First-principles data

Task: estimate the HSE12s result for Ba2CaCu2O6Zn (101) in P4/mmm (7.3-Å-thick slab).
Answer: density of states within about 0.2 eV of the Fermi level 0.240 states/eV per atom

Q: What does mTASK give for BiLaO2Se (010) in P2_1/m (4.1-Å-thick slab)?
A: The electron affinity is 0.84 eV.

Task: estimate the DFT-PBEsol result for Cu_{In} in Cu3Au-type InNi3 (1 out of 8).
Answer: lattice constant a 3.661 Å, mean distance from the doped site to its 12 nearest neighbours 2.513 Å and change in volume per atom -1.797 %

Task: estimate the DFT-r2SCAN result for a (10-10)-oriented film of MnNi5 (approximately 7 Å in thickness, {11-20}-oriented in the parent hexagonal frame, palladium in place of the outermost nickel).
Answer: density of states within about 0.2 eV of the Fermi level 0.881 states/eV per atom, spin polarisation near the Fermi level -74.28 % and largest spin moment on one atom 3.806 μB

Q: What does DFT-r2SCAN give for Sb_{Bi} in BiCu2La5 in I4/mcm (1 out of 4)?
A: The density of states within about 0.4 eV of the Fermi level is 1.118 states/eV per atom.

Q: What does DFT-HSE06 give for W_{Ge} in Ge2Hf3 in P4/mbm (1 out of 12)?
A: The substitution energy is 3.48 eV.

Q: What does r2SCAN+D3(BJ)-ATM give for F2TlV (11-20) in R-3m (4.9-Å-thick slab) (remark: doubtful: it includes the strain energy of another functional's geometry)?
A: The surface energy is 0.79 J/m².

Q: What does PET-MAD-S 1.6 (machine-learned potential) give for neutral Pd_{La} (6-fold site) in BLaPd4 in P6/mmm (pure-element reservoirs, 36-atom supercell)?
A: The formation energy is 3.94 eV.